Compound & Symmetry & Theory & Remark & Magnetic moment [μ_B/atom] \\
\hline
KNdGeS4 & P21 & r2SCAN meta-GGA & 4f moments left out & 0.00 \\